[PW91] SnSSe, sheet, -0.75% uniaxial strain in its plane, at right angles to a shortest lattice vector: calculated direct band gap = 1.351 eV